First-principles data

We ran PBEsol on Ga2TeSe in R-3m and found that its density of states within about 0.2 eV of the Fermi level is 0.400 states/eV per atom, its mean Fermi velocity is 9.595 10⁵ m/s, its shear modulus (Hill average) is 22.90 GPa, its Young's modulus (Hill average) is 61.17 GPa, its elastic constant C11 is 91.67 GPa and its elastic constant C12 is 46.87 GPa.

We ran r²SCAN on gallium vanadate in I-4 and found that its lowest optical phonon at the zone centre (negative if imaginary) is 83.04 cm⁻¹.

We ran PET-OMat-S (machine-learned potential) on TiNiAs in P63/mmc and found that its formation energy is -0.63 eV per atom.

When Ba2CuO2I in R-3m is calculated with r²SCAN (remark: doubtful), the hole mass (harmonic mean over directions) is 5.647 m_e.

When zircon-type yttrium orthovanadate is calculated with PBEsol, the calculated band gap is 2.91 eV. Measurements on it find a band gap of 3.8 eV.

When ScPt2Al in P63/mmc is calculated with PET-OMat-S (machine-learned potential), the volume is 17.3 Å³ per atom.

We ran PET-OMat-S (machine-learned potential) on La4RuZn in Cmmm and found that its volume is 35.7 Å³ per atom.

When Cs2TlGaSe6 in Cm is calculated with PBEsol, the shear modulus (Hill average) is 6.34 GPa, the Young's modulus (Hill average) is 16.84 GPa, the Poisson's ratio (Hill average) is 0.329, the longitudinal speed of sound in a polycrystal is 2.183 km/s, the transverse speed of sound in a polycrystal is 1.101 km/s and the elastic Debye temperature is 115.5 K.

We ran AM05 on NaAlS2 in R3m and found that its formation energy is -1.26 eV per atom.

When Ti2RhAl8 in P4/mmm is calculated with PBEsol, the formation energy is -0.48 eV per atom.

When ordered In0.125Ga0.375Al0.5As in R3m is calculated with PET-OMat-S (machine-learned potential), the formation energy is -0.38 eV per atom.

When AgCuIn in I4mm ((100) biaxial strain, ε = -1.5%) is calculated with PBEsol (remark: without LO-TO splitting), the highest zone-center phonon frequency is 169 cm⁻¹.